Q: What does PBEsol give for Hf2Ru3Sn (space group P-3m1)?
A: The theoretical band-gap energy is 0.22 eV.